First-principles data

| Compound | Space group | Functional | Net magnetic moment [μB per atom] |
|---|---|---|---|
| Mg1 S2 Zn1 | Pna21 | r²SCAN | 0.0 |
| As1 Na1 Ni1 O4 | R-3 | r2SCAN+U+rVV10 | 0.0 |
| Hf4 Li1 Na1 S12 Sc2 | C2/m | r²SCAN | 0.0 |
| Sr2MgSb2 | P42/mcm | r2SCAN+rVV10 | 0.0 |
| Na1 Te2 | I4/mcm | r²SCAN | 0.0 |
| Hf4 S12 Sc2 Sr1 | P-31m | r2SCAN+rVV10 | 0.0 |
| Sr2Nb2O7 (strontium pyroniobate) | P41212 | r2SCAN+rVV10 | 0.0 |
| Ni1 Y2 | P3m1 | r²SCAN | 0.2 |
| Al1 Ga2 O6 Rh1 | P21/m | HSE06 | 0.0 |
| Rb3SeS4 | C2 | r2SCAN+rVV10 | 0.0 |
| Na2Ba5In8Se5 | I4/mmm | r²SCAN | 0.0 |
| N2 Sb1 Sr1 Zr4 | Cmcm | r²SCAN | 0.0 |
| K1 Si4 Y3 | Pmmn | r²SCAN | 0.0 |
| Zn3(BO3)2 (zinc orthoborate) | P-1 | HSE06 | 0.0 |
| Ba9Pd6O2 | R-3 | PBEsol | 0.0 |
| Cu29 Se16 | P-1 | r²SCAN | 0.0 |